Simulation summary

PBEsol ΔSCF on r²SCAN+rVV10 geometries gives a surface W atom (bonded to 10 W, and to 2 C and Mo of the adsorbate; 0.1 Å above the adsorbate-free surface's top heavy atom) beside reacted Mo(CO)6 (split into C5MoO5 (on W) and CO (on W)) on clean (110) surface of tungsten (surface coverage 0.88 nm⁻²) (remark: its lab check passed, but had no case like this; other products may be lower) a W 4f7/2 core-electron binding energy (CEBE) from EF on a scale anchored to one measured line of 31.20 eV and a W 4f7/2 relative binding energy (substrate line set to zero) of -0.19 eV.